When a Σ3(112) boundary in copper with S and O occupying interstitial voids 1 and 2, respectively, and an additional O substituting for Cu at the compressed site is calculated with PET-MAD (a learned potential), the GB segregation energy E_seg per defect is -0.56 eV and the excess free volume is 2.08 Å. We ran BEEF-vdW (VASP, free layers: 3, k points: 12, layers: 6) on the O/Mo(110) system at an applied strain of +6% and found that its adsorption energy of oxygen at a coverage of 1/4 ML is -4.02 eV and its frequency of the oxygen vibration normal to the surface at 1/4 ML coverage is 414 cm-1. When O_ads on Pd(111) covered with one monolayer of Mo is calculated with RPA (GPAW), the adsorption energy of oxygen at a coverage of 1/4 ML is -4.03 eV. When carbon diffusion along C(replacing Si³⁺)–C(replacing O)–C(replacing Si⁴⁺) across site 40 in model A of the Si(111)/SiO2 interface (Si–O–Si bond angle of 159°) is calculated with r2SCAN (VASP, relaxed, arrangements: 3), the E_final − E_initial for the jump is 0.000 eV. We ran r2SCAN (our DFT code, on VASP's structure) on S in a void of the film (site 1, with 1 Ti, 3 Ge and 3 Si as neighbours) at a contact of amorphous Ti0.50(Si,Ge)0.50 on Si0.5Ge0.5, wide sample 3 and found that its segregation energy relative to the bulk is -2.22 eV and its electron injection barrier shift is -0.036 eV. When a (10-14) GB in Ru (configuration 2) with interstitial C at site 1 is calculated with PET-MAD (a learned potential), the GB segregation energy E_seg per defect is -1.43 eV and the excess free volume is 0.313 Å. When oxygen on a monolayer of Ti on Re(0001) at +3% strain is calculated with HSE06 (our DFT code, free layers: 2, k points: 12, layers: 4, spin orbit: False), the adsorption energy of oxygen at a coverage of 1/4 ML is -7.02 eV and the adsorbate-induced work function change at 1/4 ML is 0.19 eV. We ran LDA (CP2K, on a learned potential's structure) on a Σ27(115) grain boundary in Cu with its roomy atom taken out and found that its specific resistance AR is 0.409 fΩ m². We ran LDA (CP2K, unrelaxed, basis: double-ζ polarised, mesh ang: 24, reach ang: 12, transmission mesh ang: 130) on a Σ5(310) grain boundary in Mo with O in hole 1 and found that its specific resistance AR is 0.945 fΩ m². We ran r2SCAN (our DFT code, free layers: 2, k points: 12, layers: 4) on O2 on Rh(111), with oxygen at 3/8 ML, beside the pair and found that its O2 dissociation activation energy E_a is 0.20 eV, its ΔE for dissociative adsorption of O2 is -2.38 eV and its WF before O2 adsorption is 6.04 eV. We ran r2SCAN (VASP, free layers: 2, k points: 16, layers: 4) on O on Al–Rh–Al(111) under +2% strain and found that its adsorption energy of oxygen at a coverage of 1/4 ML is -4.47 eV and its adsorbate-induced work function change at 1/4 ML is 0.11 eV. We ran BEEF-vdW (VASP) on oxygen on Pd_ML/Ru(0001) exposed to 3 L O2 at 350 K and found that its differential adsorption energy of atomic oxygen at the coverage reached is -0.62 eV and its integral adsorption energy per O atom is -0.61 eV. When oxygen on Rh_ML/Ir(111) exposed to 10 L O2 at 450 K is calculated with kinetic Monte Carlo on r2SCAN (our DFT code), the oxygen coverage is 0.24 ML. We ran r²SCAN on the P-on-Ge defect in atomic layer 3 (site 3, next to 3 Ge and 1 Si atoms) of the Si0.5Ge0.5/amorphous Ti0.33(Si,Ge)0.67 junction, sample 3 and found that its dopant-induced volume change ΔV is -3.53 Å^3, its post-dopant-removal residual energy is 0.00074 eV and its size of the volume change retained after the dopant is taken out is 0.072 Å^3. We ran PET-MAD (a learned potential) on a Σ13(510) grain boundary in W with S in hole 3 and S for its tight atom, in a 2-fold cell and found that its GB segregation energy E_seg per defect is -2.01 eV, its specific grain-boundary energy is 0.96 J/m^2 and its excess free volume is 0.773 Å. When oxygen on a monolayer of Rh on Os on Pd(111) is calculated with the mean of r2SCAN and BEEF-vdW, the adsorption energy of oxygen at a coverage of 1/4 ML is -1.93 eV, the O adsorption energy (θ = 1/4 → 1/2 ML) is -1.39 eV and the energy change ΔE for reversing the order of the top two layers beneath an oxygen adlayer is -0.11 eV per atom. When a Σ17(223) grain boundary in Cu with O at interstitial site 1 is calculated with LDA (SIESTA, on a learned potential's structure, single-ζ, mesh ang: 28, transmission mesh ang: 130), the specific resistance AR is 0.48 fΩ m². We ran HSE06 on O hopping along O-V(for Si³⁺)-CH2(for O) in amorphous SiO2 with an oxygen vacancy (around 110: Si-O-Si 148° and 155°) and found that its migration barrier E_m is 0.31 eV. When O on the W(110)-supported Re monolayer with an interlayer of Mo is calculated with the mean of r2SCAN and BEEF-vdW, the adsorption energy of oxygen at a coverage of 1/4 ML is -3.46 eV and the energy change ΔE for reversing the order of the top two layers beneath an oxygen adlayer is -0.29 eV per atom. We ran HSE06 (our DFT code, on a learned potential's structure, coarse mesh) on a (20-21) grain boundary in ruthenium with sulfur filling interstice 1 and oxygen replacing the host atom at the open site and found that its GB segregation energy E_seg per defect is -1.55 eV and its specific grain-boundary energy is -1.03 J/m^2. When the O-doped Ru (10-13) GB (interstitial positions 1 and 2 plus the small-volume substitutional position) is calculated with r2SCAN (VASP, on a learned potential's structure, cutoff ev: 450, mesh ang: 32, semicore: True), the GB segregation energy E_seg per defect is -1.32 eV and the specific grain-boundary energy is -2.03 J/m^2. When the B hop along Si(0)-Ge-O at a strain of -5.0% (Ge in place of Si(II), Si(001)/SiO2 interface, model A, entry #32, r(Si-Si) = 2.36 Å, θ(Si-O-Si) = 142°) is calculated with r2SCAN (VASP, relaxed, arrangements: 3, force limit: 0.03, spin orbit: False), the E_final − E_initial for the jump is -0.640 eV. When a grain boundary on the (11-24) plane in Ru is calculated with r2SCAN (our DFT code, on a learned potential's structure, transmission mesh ang: 130), the specific resistance AR is 0.684 fΩ m². When Ge hopping along O-Si⁴⁺-O at a Si(110)/SiO2 interface, model D (around 28: Si-O-Si 158° and 135°) is calculated with HSE06 (VASP, on a learned potential's structure), the E_final − E_initial for the jump is -0.850 eV. We ran the mean of r2SCAN and BEEF-vdW on an oxygen adlayer on a Ni(ML)/Ni/Cu(111) stack subjected to +2% strain and found that its adsorption energy of oxygen at a coverage of 1/4 ML is -2.50 eV, its O adsorption energy (θ = 1/4 → 1/2 ML) is -1.84 eV, its differential O adsorption energy from 1/2 to 1 ML is -0.52 eV, its adsorbate-induced work function change at 1/4 ML is 0.82 eV, its frequency of the oxygen vibration normal to the surface at 1/4 ML coverage is 435 cm-1 and its energy change ΔE for reversing the order of the top two layers beneath an oxygen adlayer is 0.00 eV per atom. We ran the mean of r2SCAN and BEEF-vdW on oxygen adsorbed on a single atomic layer of tungsten on molybdenum (110) subjected to -3% strain and found that its adsorption energy of oxygen at a coverage of 1/4 ML is -3.93 eV and its energy change ΔE for reversing the order of the top two layers beneath an oxygen adlayer is -0.12 eV per atom. When a-Ti0.62(Si,Ge)0.38/Si0.5Ge0.5 contact sample #2 with Si-site Se (plane 2, site #3, neighbors 1 × Ti, 2 × Ge, 2 × Si) is calculated with r2SCAN (our DFT code, on VASP's structure), the segregation energy relative to the bulk is -1.73 eV and the electron injection barrier shift is -0.133 eV. When the insertion of SiCl2 into the H3Si–SiH3 bond is calculated with CCSD(T) at the basis limit, the E(TS) − E(separated reactants) for insertion is 77.99 kJ mol⁻¹, the reaction energy ΔE is -140.01 kJ mol⁻¹ and the triplet energy of the inserting species relative to its singlet is 229.32 kJ mol⁻¹. We ran r2SCAN (VASP, free layers: 2, k points: 12, layers: 4) on oxygen adsorbed on a single atomic layer of rhenium on platinum (111) subjected to -3% strain and found that its adsorption energy of oxygen at a coverage of 1/4 ML is -3.33 eV, its O adsorption energy (θ = 1/4 → 1/2 ML) is -3.30 eV and its differential O adsorption energy from 1/2 to 1 ML is -2.99 eV. We ran BEEF-vdW (VASP, free layers: 3, k points: 12, layers: 7) on oxygen on W(110) at +2% strain and found that its adsorption energy of oxygen at a coverage of 1/4 ML is -4.01 eV and its adsorbate-induced work function change at 1/4 ML is 0.05 eV. When B hopping along Si¹⁺-Si²⁺-O at a Si(110)/SiO2 interface, model A (entry 52: Si-Si 2.31 Å, Si-O-Si 146°) at -1.2% strain is calculated with HSE06, the migration barrier E_m is 1.30 eV. When O2 on clean Ti(0001) is calculated with BEEF-vdW (VASP), the O2 dissociation activation energy E_a is 0.00 eV, the ΔE for dissociative adsorption of O2 is -11.56 eV and the WF before O2 adsorption is 4.55 eV.